First-principles data

Bi25O24Cl27 in P1 / r2SCAN+rVV10 / density: 6.83 g/cm³ / energy above competing phases: 22 meV/atom / cohesive energy: 3.67 eV/atom
IrO2F2 in P21/c / r2SCAN+rVV10 / density: 7.57 g/cm³ / cohesive energy: 4.11 eV/atom / states at Fermi level: 0.152 per eV per atom
HfNi2ZnSb2 in R3m / DFT-r2SCAN / density: 9.28 g/cm³ / energy above competing phases: 20 meV/atom / cohesive energy: 4.18 eV/atom / states at Fermi level: 0.16 per eV per atom
NbF4 (niobium tetrafluoride) in I4/mmm / r2SCAN+rVV10 / density: 4.29 g/cm³ / energy above competing phases: 21 meV/atom / cohesive energy: 5.31 eV/atom [experimental value: density 4.01 g/cm³ (tetragonal, 298 K)]
NiMnS2 in R3m / r2SCAN+rVV10 / density: 4.04 g/cm³ / cohesive energy: 4.34 eV/atom / states at Fermi level: 0.427 per eV per atom
RbMnO2 in P-4 / DFT-r2SCAN / density: 4.31 g/cm³ / energy above competing phases: 118 meV/atom / cohesive energy: 4.26 eV/atom / states at Fermi level: 0.21 per eV per atom
SnVF8 in Cmmm / r2SCAN+rVV10 / density: 4.39 g/cm³ / energy above competing phases: 6 meV/atom / cohesive energy: 4.45 eV/atom
In2AlAs3 in I-4m2 / r2SCAN+rVV10 / density: 5.09 g/cm³ / energy above competing phases: 13 meV/atom / cohesive energy: 3.47 eV/atom
YCo2In in Pmma, no spin / DFT-r2SCAN / density: 7.69 g/cm³ / cohesive energy: 4.08 eV/atom / states at Fermi level: 1.33 per eV per atom
KMnO2 in P21/m / r2SCAN+rVV10 / density: 3.79 g/cm³ / energy above competing phases: 12 meV/atom / cohesive energy: 4.54 eV/atom
La3Ni10H17 in P-31m / DFT-r2SCAN / density: 6.44 g/cm³ / energy above competing phases: 53 meV/atom / cohesive energy: 3.62 eV/atom / states at Fermi level: 0.25 per eV per atom
Lu3CrO6 in Ia-3 / r2SCAN+U / density: 8.69 g/cm³ / energy above competing phases: 77 meV/atom